DFT results

| compound | symmetry | system | method | result | lab value |
|---|---|---|---|---|---|
| tetragonal Nb2Si | I4/mcm | - | SevenNet-l3i5 (machine-learned potential) | lowest optical phonon at the zone centre (negative if imaginary) 101.7 cm⁻¹ | - |
| tetragonal Al2Se5 | I4/m | -0.5% biaxial strain in the (001) plane | PBEsol+D3(BJ)-ATM | lowest optical phonon at the zone centre (negative if imaginary) 99.41 cm⁻¹; mean electronic relative permittivity 11.49; long-wavelength refractive index (mean over directions) 3.390; birefringence (extraordinary less ordinary index) -0.927 | - |
| MoIn4 | Im-3m | - | r2SCAN | lowest optical phonon at the zone centre (negative if imaginary) 38.94 cm⁻¹ | - |
| bct Si | I4/mmm | - | PBEsol | lowest optical phonon at the zone centre (negative if imaginary) 134.2 cm⁻¹; mean lattice thermal conductivity at 300 K 71.17 W/(m K); lattice thermal conductivity across the c axis at 300 K 62.38 W/(m K); lattice thermal conductivity along the c axis at 300 K 88.75 W/(m K); mean lattice thermal conductivity at 300 K with a single isotope of each element 73.71 W/(m K) | Si (Fd-3m): thermal conductivity 157 W/(m K) (intrinsic, pure); Si (diamond cubic, Fd-3m): thermal conductivity 150 W/(m K) (300 K) |
| orthorhombic ordered Sn0.2Ge0.8 | Imma | +2.4% biaxial strain in the (100) plane | PBEsol | lowest optical phonon at the zone centre (negative if imaginary) 46.65 cm⁻¹ | - |
| Na2CuAs | Cmcm | +2% uniaxial strain along [001] | HSE06 | lowest optical phonon at the zone centre (negative if imaginary) 88.64 cm⁻¹ | - |
| Ti2FeIr2NiAl2 | P-4m2 | - | HSE06 | lowest optical phonon at the zone centre (negative if imaginary) 129.0 cm⁻¹ | - |
| Ru5Ni | P-6m2 | - | HSE06 | lowest optical phonon at the zone centre (negative if imaginary) 83.56 cm⁻¹ | - |